GGA-PBEsol gives InGa3AlSb5 [Cm] (remark: doubtful: it relaxed to a cell whose proportions differ from the given one's by over 8%) an energy of formation of -0.09 eV per atom.